formula, symmetry, system, functional, remark, result
orthorhombic Sc2Mn2Ni3Rh intermetallic, "Fmmm, orthorhombic", -, DFT-HSE06, doubtful: the cell isn't fully relaxed, DOS within ~0.2 eV of EF 0.242 states/eV per atom; spin polarization P close to the Fermi level -11.15 %; largest atomic spin magnetic moment 4.244 μB
orthorhombic MoPd2 intermetallic, "Cmcm, orthorhombic", -, HISS, -, DOS within ~0.2 eV of EF 0.368 states/eV per atom
Ca3Ag2Zn, Cmmm, -, DFT-r2SCAN, -, DOS within ~0.2 eV of EF 0.778 states/eV per atom; direction-averaged ωp 6.071 eV; ⟨ρλ⟩ (orientational average) 9.954 10⁻¹⁶ Ω m²
tetragonal SrCuIn2Ge (strontium copper indium germanide), "I4mm, tetragonal", using the SrAuIn2Ge cell parameters, optB88-vdW, -, DOS within ~0.2 eV of EF 0.244 states/eV per atom